one extra Ge atom in porous carbon-doped silicon oxide (SiCOH) with two methyl groups for each three Si, Fermi level at mid-gap / r2SCAN meta-GGA (remark: not checked against measurements; the glass is a bond-switching model; no lower charge was tried) / minimum-energy charge state q 0.00 e
near-interface H-decorated P_Si defect in the polar-face SiO₂/4H-SiC stack, 0.8 Å into the 4H-SiC from interface 1, the Si face, (0001), of 4H-SiC against SiO2 / TASK (remark: one site in one model; shallow levels aren't counted; its depth differs with its charge) / favored charge state with the Fermi energy at the 4H-SiC VBM 2 e / most stable charge state when EF lies at the CBM of 4H-SiC 0.00 e
m-O₂Zr, Os incorporated on the Zr sublattice, charge -3, spin 1/2, about C1 symmetry, nucleus: Zr with 7 O at 2.06 to 2.22 Å, 3.55 Å from the atom with the most spin / PBEsol on HSE06 geometries (remark: hardly checked against measurements for such a metal; this charge is never the stable one; the isotropic part lacks core polarization) / Zr-91 spin-dipolar hyperfine constant A_dip (A∥ = A_iso + 2A_dip) -1.12 MHz
ordered Hf₀.₅Zr₀.₅O₂ (Pc), Sc–Ta defect pair (Sc(Hf)–Ta(Hf)), polar orthorhombic phase, Hf and Zr in alternate (001) planes, charge +1, spin 1/2, about C1 symmetry, nucleus: Hf with 7 O at 2.04 to 2.25 Å, 2.25 Å from the atom with the most spin / HSE06 hybrid DFT / net spin within the atom's Voronoi cell -0.012 electrons / integrated p spin density inside the atomic PAW sphere -0.001 electrons / integrated d spin density inside the atomic PAW sphere -0.011 electrons
cubic In₂O₃ (space group Ia-3) in which B replaces 3.12% of the In atoms (9.5×10²⁰ cm⁻³), periodic array of neutral dopants, site beside 6 O, at the undoped r2SCAN lattice, site symmetry 1, no spin-orbit coupling / LAK on r2SCAN geometries (remark: not checked against measurements; another form is close in energy, and other methods may prefer it) / CB group velocity divided by that of the pristine host, corrected for supercell folding and taken at the level one electron per impurity atom would reach 0.97 / Bloch character of the unfolded conduction band at the filling level for one electron per dopant atom 92 % / contribution of boron orbitals to the conduction band at the hypothetical Fermi surface for one electron per dopant 0.3 % / fraction of the conduction band on the replaced host atom prior to doping, at the filling level for one electron per dopant 1.7 %
amorphous SiO2 with 2.1 OSiMe3 and 2.1 OH per nm², etch step (*O)3Si(OH) + HF(g) + NH3(g) → (*O)2SiF(OH) + *OH + NH3(g) (HF breaking the Si-O back bond, with NH3 as the proton's relay), at the Si that starts bonded to O at 1.60, O at 1.61, O at 1.62 and O at 1.65 Å, whose 1.61 Å bond breaks, 1.45 nm² cell / rev-vdW-DF2//r2SCAN+rVV10 (remark: not checked against measurements; a proton is already shared or passed in the adsorbed state; one patch of a glass that a learned potential made; one site of one small amorphous model) / energy of co-adsorption of both molecules prior to reaction (exothermic negative) -1.43 eV
the reaction Si2H6* → 2 SiH3* on Si-terminated TaSi2(10-12) precovered with 6.5 I per nm², 1.53 nm² cell / harmonic transition-state theory on optB88-vdW//rev-vdW-DF2 (remark: the same calculation in rev-vdW-DF2 missed its lab check on clean surfaces' barriers; the surface itself rearranges; the layer rearranges into a higher form than its reference, and a lower one may exist; an adsorbed state may be short-lived; the search may have missed a lower arrangement of the layer; no saddle, and the path may rise further) / common logarithm of the rate constant of the back reaction in s⁻¹ per site, at 300 °C and unit coverages 11.0
monoclinic HfO₂, C–La defect pair (C(O)–La(Hf)), on the O site with 4 Hf neighbours at a mean 2.20 Å, net spin 0 μB at charge -1 and 1 μB at charge -2, in a metastable form at charge -1 / r2SCAN meta-GGA (remark: a lower electronic state was found; such values missed their lab check) / ΔE_rel at q = -1, initial geometry q = -2 0.76 eV / Huang–Rhys factor S for relaxation in charge state -1 from the geometry of charge state -2 22 / effective phonon frequency ħΩ for charge state -1 in the -1/-2 configuration coordinate diagram 26 meV / ΔE_rel at q = -2, initial geometry q = -1 0.79 eV / Huang–Rhys factor S for relaxation in charge state -2 from the geometry of charge state -1 23 / effective phonon frequency ħΩ for charge state -2 in the -1/-2 configuration coordinate diagram 26 meV
wurtzite GaN, F–H defect pair (Fᵢ–Hᵢ), net spin 1 μB at charge +1 and 0 μB at charge 0, in a metastable form at charge 0 / HSE06 hybrid DFT (remark: the same atoms are lower as another defect; such values missed their lab check) / effective phonon frequency ħΩ for charge state +1 in the +1/0 configuration coordinate diagram 37 meV / ΔE_rel at q = 0, initial geometry q = +1 2.14 eV / Huang–Rhys factor S for relaxation in charge state 0 from the geometry of charge state +1 43 / effective phonon frequency ħΩ for charge state 0 in the +1/0 configuration coordinate diagram 49 meV / emission FWHM at 0 K for electron capture in charge state +1 0.38 eV
BN (F4̄3m), native N interstitial, net spin 1 μB at charge 0 and 0 μB at charge -1 / r2SCAN meta-GGA / mass-weighted atomic displacement between the relaxed 0 and -1 charge states 0.63 amu^½ Å / peak atomic displacement for the 0/-1 charge-state pair 0.06 angstrom
amorphous InGaZnO₄ generated with a cooling rate of 3 K/ps, In atom (bonded to 6 O; 2.13 Å from the defect) at an O vacancy (charge +2; the missing O was bonded to 1 In, 1 Ga and 1 Zn; nearest metals In at 2.1 Å, Ga at 2.4 Å, Zn at 2.7 Å, Ga at 3.6 Å and Ga at 3.7 Å) / r2SCAN meta-GGA (remark: not checked against measurements; a learned potential made the glass; includes a lasting rearrangement of the glass; without the cell's charged background, about 0.2 eV higher per unit of positive charge; with the core hole its sign may differ) / ΔEB(In 1s, initial state) with respect to the pristine-film In average 0.76 eV / initial-state In 1s core-level binding energy shift relative to the same atom in the defect-free structure 0.64 eV
reactant complex of the gas-phase ligand exchange V(N(CH3)2)4 + AlCl3 → V(N(CH3)2)3Cl + Al(N(CH3)2)Cl2, doublet / ωB97X-D3(BJ) / V-N bond length (bond that breaks during the reaction) 2.06 angstrom / V-N Mayer bond order (bond broken by the reaction) 0.55 / Al-Cl bond length (bond that breaks during the reaction) 2.14 angstrom / Al-Cl Mayer bond order (bond broken by the reaction) 1.03 / distance between the V and Cl atoms that become bonded in the reaction 3.43 angstrom / Mayer bond order of the V–Cl bond formed in the reaction 0.12
Al diffusion along the Σ13 (510)[001] symmetric tilt grain boundary in fcc Cu / RPBE (remark: the same calculation in r2SCAN missed its lab check; may depend on the cell's width) / minimum activation energy over directions, referenced to bulk diffusion -1.09 eV / activation energy in the easiest direction minus the bulk value, plus the segregation energy -1.18 eV
a-Ga-Zn-O (cation ratio Ga:Zn = 1:1), O atom (bonded to 2 Ga and 1 Zn; 2.29 Å from the defect) at an O vacancy holding one H (charge +1; as H on metal; the missing O was bonded to 1 Ga and 3 Zn; nearest metals Zn at 1.7 Å, Zn at 2.0 Å, Ga at 2.1 Å, Zn at 2.9 Å and Ga at 3.4 Å) / LAK on r2SCAN geometries (remark: such values missed their lab check; a learned potential made the glass) / electric quadrupole coupling constant C_Q of the O-17 nucleus 4.32 MHz
a-In-Zn-O (cation ratio In:Zn = 5:1), In atom (bonded to 5 O at 2.02 to 2.21 Å), defect-free, quenched sample 7 / HSE06 on r2SCAN geometries (remark: such values missed their lab check, which had only other elements; a learned potential made the glass) / C_Q (e²qQ/h) of ¹¹⁵In -143 MHz
pristine W(110), ordered monolayer of the phosphonic acid C11H23O3P (R-PO(OH)2 → RPO3H* + ½ H2, R = undec-10-enyl), 4.04 molecules per nm², 2 per cell / rev-vdW-DF2 (remark: this kind of calculation missed its lab check) / SAM thickness (uncoated surface's top atom to molecules' top atom, H atoms excluded) 13.2 angstrom
MoOCl3 adsorbed on Mo(110) precovered with 14.3 Zn per nm², 1.12 nm² cell / r2SCAN+rVV10//rev-vdW-DF2 (remark: the same calculation in rev-vdW-DF2 missed its lab check on clean surfaces) / E_ads (negative if bound) -2.33 eV
Y/Mo co-doped orthorhombic Pbcn HfO₂ with 6.25% Y and 3.12% Mo on the cation sites, stress-free, one quasi-random Hf29Y2MoO64 cell / r2SCAN+rVV10 / mean Y charge state from Bader partitioning, positive for electron loss 2.26 e / mean Hf charge state from Bader partitioning, positive for electron loss 2.73 e / mean Mo charge state from Bader partitioning, positive for electron loss 2.90 e / mean O charge state from Bader partitioning, positive for electron loss -1.35 e
surface step CH₂OH* → CH₂* + OH* on aluminum/copper-terminated η2-CuAl(001), cell axes b < c < a / RPBE//rev-vdW-DF2 (remark: not checked against measurements) / ΔE_rxn (species adsorbed separately) -1.09 eV
NiSi (Pnma), interstitial hydrogen paired with off-centre substitutional oxygen on the nickel site, MnP type structure, 96-site supercell, 2.02 Å apart, sharing no host neighbours, H beside 1 Ni and 2 Si, O beside 3 Si / r2SCAN meta-GGA (remark: not checked against measurements; may include binding to the vacancy beside O) / binding energy (positive for attraction) 0.447 eV
Ag substituting for Al at the coincidence interface of Al-terminated θ-CuAl2(001) with two sheets of graphene, one solute atom per 1.08 nm², matched at 3:20 surface cells, rotated by 15°, graphene strained by 3.5% and -0.4% / rev-vdW-DF2 (remark: not checked against measurements; an idealized interface, with no sites tried inside the graphene) / E_seg at the most stable segregation site, relative to a substitutional site in bulk CuAl₂ (negative if bound) -0.24 eV
freestanding Hf₀.₅Zr₀.₅O₂ membrane with (1̄11) faces and 6 cation layers, derived from the monoclinic P21/c polymorph, Hf and Zr in alternate planes, with 2 H2O taken up on each face, doped with 1 Ti for Hf per 44 Å² cell, dopants in the second cation layer at the face with the higher vacuum level before doping / LDA on r2SCAN+rVV10 geometries (remark: the same calculation in r2SCAN+rVV10 missed its lab check) / ΔE_seg(Ti) referenced to the slab centre (favourable if < 0) -0.031 eV per Ti
amorphous mixed oxide of indium, gallium and zinc in the atomic proportions 2:1:2, Zn atom (neighbours O at 1.85, 1.94, 2.02 and 2.04 Å; nearest metal Zn at 2.84 Å; 2.36 Å from the defect) at an O vacancy (charge +2; the missing O was bonded to 1 In, 1 Ga and 2 Zn; nearest metals Ga at 2.1 Å, Zn at 2.4 Å, In at 2.6 Å, Zn at 2.8 Å and In at 3.1 Å) / r2SCAN meta-GGA (remark: such values missed their lab check; a learned potential made the glass; includes a lasting rearrangement of the glass) / C_Q(⁶⁷Zn) -29.2 MHz / asymmetry ηQ of the quadrupole coupling tensor 0.71
α-Ge, substitutional Zr impurity, neutral, Zr relaxed off the site / HSE06 (partly with r2SCAN force constants) + T-matrix (remark: not checked against measurements; from a small supercell, whose images affect the defect strongly) / frequency of the lowest phonon-scattering resonance, sharp or broad, determined from scattering phase shifts 2.2 THz
an O vacancy with added H near the interface of orthorhombic Hf0.5Zr0.5O2(100) on amorphous Al2O3, 0.0 Å into the amorphous Al2O3 from interface 1 / TASK (remark: one site in one model; the same calculation in HSE06 missed its lab check) / ε(+1/-1) − E_VBM (orthorhombic Hf₀.₅Zr₀.₅O₂) 4.69 eV
cubic O₃Y₂ (Ia3̄), Ge–vacancy defect pair (Ge(Y)–V(O)), charge 0, spin 1/2, on the Y site with 6 O at a mean 2.28 Å, about C1 symmetry, nucleus: O with 4 Y at 2.21 to 2.35 Å, 3.86 Å from the atom with the most spin / PBEsol on HSE06 geometries (remark: this charge is never the stable one) / ¹⁷O A_iso -11.1 MHz / uniaxial hyperfine constant b of the oxygen-17 nucleus (A∥ = a + 2b) -2.72 MHz / net spin within the atom's Voronoi cell 0.040 electrons
amorphous mixed oxide of indium, gallium and zinc in the atomic proportions 1:4:1, O atom (neighbours Ga at 1.93 Å (which has 4 O), Ga at 1.94 Å (4 O), In at 2.33 Å (5 O), In at 2.41 Å (5 O); 2.8 Å from the defect) at an O vacancy (charge +2; the missing O was bonded to 3 Ga; nearest metals Ga at 1.7 Å, Ga at 2.3 Å, Ga at 2.3 Å, Ga at 3.4 Å and Ga at 3.6 Å) / LAK with a full core hole on r2SCAN geometries (remark: such values missed their lab check; a learned potential made the glass) / E_onset(with defect) − E_onset(without defect) for the same atom's O K-edge absorption -0.45 eV / O K-edge XAS spectral centroid relative to that of the same atom in the absence of the defect -0.46 eV
reaction MoH2Cp2* → MoHCp2* + H* on Si-terminated tetragonal MoSi2(112) precovered with 6.1 Cl per nm², 1.65 nm² cell / r2SCAN+rVV10//rev-vdW-DF2 (remark: the same calculation in rev-vdW-DF2 missed its lab check on clean surfaces' barriers; the surface itself rearranges; the layer rearranges into a higher form than its reference, and a lower one may exist; the search may have missed a lower arrangement of the layer; may include a further rebuilding of the surface; getting through the layer probably has a higher barrier; it binds differently on the clean surface) / transition-state destabilisation relative to the clean surface, both energies referenced to the gas (positive = less stable) 0.44 eV
amorphous mixed oxide of indium, gallium and zinc in the atomic proportions 1:3:2, O atom (of those within 4 Å) whose 1s level changes most at an O vacancy holding one H (charge +1) / LAK on r2SCAN geometries (remark: such values missed their lab check; a learned potential made the glass; some sites include a lasting rearrangement of the glass) / ¹⁷O NMR quadrupolar coupling magnitude abs(C_Q), averaged over the 3 sites with 1 O–In and 2 O–Ga bonds each 4.81 MHz / mean absolute value of C_Q(O-17) over the 3 sites bonded to 1 In, 2 Ga plus 1 Zn 3.01 MHz
beta-Ga2O3 (C2/m), F on O's site next to Li on Ga's site, charge +1, spin 1, on the Ga site with 4 O at a mean 1.84 Å and the O site with 3 Ga at a mean 1.91 Å, about Cs symmetry, nucleus: Ga with 4 O at 1.83 to 1.86 Å, 3.27 Å from the atom with the most spin / HSE06 hybrid DFT (remark: the isotropic part lacks core polarization) / principal value of A(⁶⁹Ga) closest to zero -17.9 MHz / ⁶⁹Ga principal hyperfine coupling constant (second largest in magnitude) -19.1 MHz / largest-magnitude principal value of the ⁶⁹Ga hyperfine tensor -19.2 MHz
bare GaAs(110), surface Ga atom (bonded to 2 As, and to 2 O of the adsorbate; 0.3 Å below the adsorbate-free surface's top heavy atom) beside intact adsorbed RuO4, coverage 0.74 per nm² / HSE06 ΔSCF on r2SCAN+rVV10 geometries (remark: its lab check passed, but had no case like this; partly dissociated, with a bond stretched by over 18%; its calibration, in a metal, may not carry over; a bond of the surface opens) / BE(Ga 2p3/2) relative to E_vac of the surface prior to adsorption (single-line experimental calibration) 1121.84 eV
gas-phase dissociative ionization e⁻ + BMe2(acac) → BMe(acac)⁺ + CH3 + 2 e⁻, acac: acetylacetonato / B2GP-PLYP-D3(BJ)//ωB97X-D3(BJ) (remark: not checked against measurements) / thermochemical threshold Eth(0 K) 7.98 eV